Calculated properties

r²SCAN predicts that orthorhombic scandium tantalate (P2$_1$2$_1$2) has an energy relative to the P2/c order of 41.65 meV/atom.